Calculated properties

crystal, symmetry, system, method, remark, result
W, "Im-3m, No. 229", "isolated 2.92 nm thick (110) slab, 13 atomic layers, 300 K, current along [1-1-1]", r2SCAN, not checked against measurements, ballistic conductance per width (Fermi level shifted by -0.2 eV) 32.0 G₀/nm; ballistic conductance per width (Fermi level shifted by -0.1 eV) 32.7 G₀/nm; ballistic conductance per width (Fermi level shifted by +0.1 eV) 37.3 G₀/nm; ballistic conductance per width (Fermi level shifted by +0.2 eV) 40.8 G₀/nm
Ir, "Fm-3m, No. 225", "isolated 3.11 nm thick (111) slab, 14 atomic layers, with 7.8 O atoms/nm² adsorbed in an ordered layer on the top face, 300 K, current along [1-21]", PBEsol on rescaled r²SCAN geometries, not checked against measurements, ballistic conductance per width 59.7 G₀/nm; ballistic conductance per cross-sectional area 1.49 ×10¹⁵ S/m²; ratio to the bulk's ballistic conductance per area 0.738; ratio to the bulk's conductivity (at the same constant relaxation time) 0.575; ratio to the clean film's ballistic conductance (along the same crystal direction) 0.882
NiAl, Pm-3m, "free-standing 0.74 nm thick (111) film, 9 atomic layers, both faces Al-terminated, with 7.1 O atoms/nm² adsorbed in an ordered layer on the top face, 300 K, current along [10-1]", RPBE on rescaled r²SCAN geometries, not checked against measurements, ballistic conductance per width 4.57 G₀/nm; ballistic conductance per cross-sectional area 0.468 ×10¹⁵ S/m²; ratio to the bulk's ballistic conductance per area 0.469; ratio to the bulk's conductivity (at the same constant relaxation time) 0.355; ratio to the clean film's ballistic conductance (along the same crystal direction) 0.460
IrAl, Pm-3m, "free-standing 0.75 nm thick (100) film, 5 atomic layers, both faces Al-terminated, 300 K, current along [011]", PBEsol + non-self-consistent spin-orbit coupling on rescaled r²SCAN geometries, "not checked against measurements; run without spin, though it may be magnetic", ballistic conductance per width (Fermi level shifted by -0.2 eV) 3.85 G₀/nm; ballistic conductance per width (Fermi level shifted by -0.1 eV) 4.62 G₀/nm; ballistic conductance per width (Fermi level shifted by +0.1 eV) 6.95 G₀/nm; ballistic conductance per width (Fermi level shifted by +0.2 eV) 7.26 G₀/nm